Simulation summary

DFT (r2SCAN) predicts that SiC (101̄2) in P6₃mc (outermost layer C (out of Si₂C), subsurface Si, C (out of SiC), Si, C (out of SiC₂), C (out of SiC), a half-occupied layer of Si, Si, SiC, Si, 2 C, C (out of SiC), Si₂C, Si, Si, C, 2 C, SiC, 2 Si, Si and C, from the bulk band edges) has an electron affinity χ of 3.83 eV. Measurements on SiC (4H, P63mc) find an electron affinity of 3.5 eV (300 K).
hybrid DFT (HSE06) predicts that Pd(AsF₆)₂ (011̄) in P1̄ (outermost layer F, subsurface F and F, from the bulk band edges) has an electron affinity χ of 7.09 eV.
DFT (r2SCAN) predicts that the (10-11) surface of Y6IrO12 in R-3 (ending in O over O and Y, from the bulk band edges) has an electron affinity χ of 4.95 eV.
hybrid DFT (HSE06) predicts that NH₄Sn(SO₄)F (100) in P2₁/c (outermost layer F (out of HSF), subsurface Sn, H, O, NHO₂, HS (out of HSF) and H, from the bulk band edges) has an electron affinity χ of 1.40 eV.